Computed values

Q: What does AM05 give for WO3 in P-421m?
A: The calculated band gap E_g is 1.14 eV.
Experiment gives WO3 (P21/c) a band gap of 2.8 eV (approximate).